Crystal & Space group & Case & Method & Remark & Result & expt. \\
\hline
Hf$_2$Te$_3$S$_3$ & - & Se substituting for S (next to 2 Hf and 2 Te) in a sheet, with 16.7% selenium & BLYP & doubtful & work function 4.51 eV & - \\
cubic VNiSi (110) & F-43m, no. 216 & d$_{slab}$ = 5.8 Å & WC & doubtful: it includes the strain energy of another functional's geometry & surface formation energy 2.33 J m-2 & - \\
tetragonal Fe$_2$CoNi & P4/mmm, no. 123 & - & DFT-PBEsol & - & mean density of states in a window of roughly ±0.4 eV centred on E$_F$ 1.157 states/eV per atom; DOS spin polarization near E$_F$ -17.19 %; maximum site-projected spin moment 2.566 Bohr magnetons & - \\
BaCaSn2O6 & Fm-3m & - & DFT-PBE & - & formation energy per atom -2.12 eV per atom & - \\
β-FeP4 & C2/c & (001) surface, 13.7 Å film & DFT-PBEsol & doubtful & surface formation energy 1.01 J m-2 & - \\
cubic AlAs (110) & - & d$_{slab}$ = 12.2 Å & HSE06+D3(BJ) & - & conduction band minimum below the vacuum level 4.09 eV & AlAs (zincblende, F-43m): electron affinity = 3.5 eV (298 K) \\
orthorhombic Lu$_2$ScTaO$_7$ & Ama2, no. 40 & - & WC & - & hole eff. mass (directional harmonic avg.) 1.624 m_0 & - \\
alpha-Fe & - & Mn on a lattice site, 1 of 32 replaced & DFT (LDA) & - & mean density of states in a window of roughly ±0.4 eV centred on E$_F$ 1.029 states/eV per atom; DOS spin polarization near E$_F$ 30.37 %; net spin magnetic moment per cell 66.74 Bohr magnetons; maximum site-projected spin moment 2.246 Bohr magnetons & - \\
LaCuSbO & P4/nmm & (101) surface, 7.6 Å film & DFT-PBE & - & work function 2.51 eV & - \\
monoclinic YSc$_4$GaN$_6$ & C2, no. 5 & - & DFT-r2SCAN & - & formation energy per atom -1.74 eV per atom & - \\
HfSeTe & P3m1 & sheet, 2 layers & DFT-PBEsol & doubtful & work function 4.88 eV & - \\
rhombohedral InGa$_4$P$_3$As$_2$ (11-20) & R3m, no. 160 & d$_{slab}$ = 6.0 Å & DFT-PBEsol & - & surface formation energy 0.76 J m-2 & - \\
Ta & Im-3m & (110) surface, 7.0 Å film & RPBE & doubtful: it includes the strain energy of another functional's geometry & surface formation energy 2.29 J m-2 & Ta (bcc, Im-3m): mean surface energy = 2.8 J/m² \\
monoclinic ZrSnS$_4$ & P2/m, no. 10 & atomically thin sheet, 1L & optB88-vdW & doubtful: it includes the strain energy of another functional's geometry & formation energy per atom -1.06 eV per atom & - \\
cubic CsK$_3$Br$_4$ & Im-3m, no. 229 & - & SevenNet-l3i5 (machine-learned potential) & - & cell volume per atom 36.0 A^3/atom & - \\
rhombohedral WS$_2$ & - & atomically thin sheet, 1L & PBE+D3(BJ) & - & hole eff. mass (directional harmonic avg.) 0.419 m_0 & - \\
rhombohedral InScZnO$_4$ & R3m, no. 160 & - & DFT-PBE & doubtful: it includes the strain energy of another functional's geometry & formation energy per atom -2.23 eV per atom & - \\
HfZrTi2O8 & P1 & - & DFT-r2SCAN & doubtful: it includes the strain energy of another functional's geometry & energy of mixing ΔE$_{mix}$ (reference states: ZrTiO$_4$ and HfTiO$_4$, both in space group Pc) 0.245 meV per atom & - \\
tetragonal PdAuAg$_6$ & P4/mmm, no. 123 & neutral Ag-on-Au antisite defect, 32-site supercell & WC & - & mean density of states in a window of roughly ±0.4 eV centred on E$_F$ 0.251 states/eV per atom & - \\
CuAu-ordered GaAlAs$_2$ & - & - & GFN1-xTB (tight binding) & - & polycrystalline shear modulus in the Voigt-Reuss-Hill approximation 29.07 GPa; E$_{VRH}$ 75.38 GPa; Poisson's ratio (Hill) 0.296; polycrystalline P-wave velocity 4.732 km/s; transverse sound velocity v$_t$ of the polycrystalline aggregate 2.545 km/s; Debye temperature Θ$_D$ from the average sound velocity 298.3 K & - \\
monoclinic Be$_2$CdZnTe$_2$Se$_2$ & Cm, no. 8 & - & DFT-PBEsol & - & polycrystalline shear modulus in the Voigt-Reuss-Hill approximation 29.04 GPa; E$_{VRH}$ 74.72 GPa; Γ-point frequency of the computational cell's topmost phonon branch 483.6 cm^-1; energy of mixing ΔE$_{mix}$ (reference states: Be$_2$CdZnTe$_4$ and Be$_2$CdZnSe$_4$, both in space group Cm) 24.75 meV per atom & - \\
GeSi2N4 & Pm & Sb substituting for Ge (site 1 of 2), 1 in 4 & LAK & - & net spin magnetic moment per cell 1 Bohr magnetons; maximum site-projected spin moment 0.216 Bohr magnetons & - \\
Hf2ZrAl & Pmm2 & - & revTPSS & - & mean density of states in a window of roughly ±0.4 eV centred on E$_F$ 0.931 states/eV per atom & - \\
Ti3CN2 & P-3m1 & Hf substituting for Ti (next to 6 N), 1 in 12 & DFT-r2SCAN & doubtful & substitutional energy -0.02 eV & - \\
Ta2CN & P3m1 & neutral N vacancy, 36-atom cell, from the pure elements & PET-OMat-S (machine-learned potential) & - & energy of formation 1.89 eV & - \\
monoclinic HfZrTi$_2$Si$_8$ & Cm, no. 8 & - & DFT-PBEsol & - & mean density of states in a window of roughly ±0.4 eV centred on E$_F$ 0.277 states/eV per atom & - \\
orthorhombic InAlP$_2$ & Pmn2$_1$, no. 31 & - & PBE+D3(BJ) & - & cell volume per atom 22.7 A^3/atom & - \\
wurtzite MgSe & P63mc & (11-20) surface, 4.2 Å film & DFT-r2SCAN & - & average distance from each atom to its closest neighbor 2.495 Å; film thickness (nucleus to nucleus) 2.405 Å; minimum interatomic distance 2.495 Å & - \\
hexagonal ZrNiAl (10-10) & P-62m, no. 189 & d$_{slab}$ = 17.9 Å & SevenNet-0 (machine-learned potential) & - & surface formation energy 1.71 J m-2 & - \\
cubic MnZn (110) & Pm-3m, no. 221 & d$_{slab}$ = 8.5 Å & DFT-PBE & not the ground state & work function 4.59 eV & - \\
LaGaAl & - & (100)-oriented film, thickness ≈ 13 Å, indices referred to the ordered cell, Sn substituted for the outermost Al & vdW-DF-C09 & - & mean density of states in a window of roughly ±0.2 eV centred on E$_F$ 0.906 states/eV per atom & - \\
trigonal Mn$_3$Ni$_6$InGa$_2$ (10-10) & P-3m1, no. 164 & d$_{slab}$ = 3.6 Å & DFT-PBE & - & mean density of states in a window of roughly ±0.2 eV centred on E$_F$ 0.565 states/eV per atom; maximum site-projected spin moment 3.695 Bohr magnetons & - \\